Computed values

According to PBE0-D3(BJ)//ωB97X-D3(BJ), the reaction CF3CH=CHCF3(g) → CF3CHCCF3(g) + H(g) (parent molecule: (E)-1,1,1,4,4,4-hexafluoro-2-butene) (remark: not checked against measurements) has a bond dissociation energy at 0 K of 4.74 eV.